Al(CH2CHCH2)Cl2 adsorbed on Al/Ni-terminated NiAl(110) | optB88-vdW//rev-vdW-DF2 (remark: the same calculation in rev-vdW-DF2 missed its lab check on binding energies) | ΔG_ads (harmonic approximation, 200 °C, 10 Pa) -0.50 eV | ΔG_ads (harmonic approximation, 300 °C, 10 Pa) -0.21 eV | ΔG_ads (harmonic approximation, 400 °C, 10 Pa) 0.08 eV
a free-standing (001) film of 6 cation layers cut from polar orthorhombic (Pca21) HfO2, polar axis c, 1×2 cell, with 3 × (F⁻ added on the positive face and O replaced by F on the negative face) per 52 Å² cell | r2SCAN+rVV10 (remark: not checked against measurements; it may have no barrier to the lower form; only metastable) | E_vac(P+ face) − E_vac(P− face) -0.60 eV
tetragonal MgF2, As-for-F substitution | DD-RSH-CAM (remark: this charge state isn't settled) | d_min(As–F), q = +1 1.88 Å | As dopant offset from the lattice site at q = +1 0.89 Å | d_min(As–Mg), q = 0 2.35 Å | As dopant offset from the lattice site at q = 0 0.18 Å | d_min(As–Mg), q = -1 2.39 Å | As dopant offset from the lattice site at q = -1 0.89 Å
gaseous AlO2, name: aluminium dioxide | PBE0-D3(BJ)//ωB97X-D3(BJ) (remark: not checked against measurements) | vertical IP 10.33 eV | vertical electron affinity (VEA) 3.82 eV | adiabatic electron affinity 3.99 eV | vertical detachment energy of the anion 3.97 eV